Simulation summary

Si2BAs (I-42d), holes by r²SCAN with spin–orbit coupling (remark: The undoped crystal's own electrons and holes change the coefficient by 10 μV/K or more up to 10¹⁸ per cm³ at 300 K, up to 10¹⁹ at 600 K and up to 10²⁰ at 900 K, and the second set's often at heavier doping and lower temperature too. Those values hang on the gap, and on giving electrons and holes the same relaxation time. r2SCAN usually makes a gap too narrow. HSE06 gives these bands a gap of 0.58 eV) => peak τ-scaled power factor σS²/τ at 300 K under the constraint abs(S) ≥ 100 μV K⁻¹ 11 ×10¹⁰ W/(m K² s)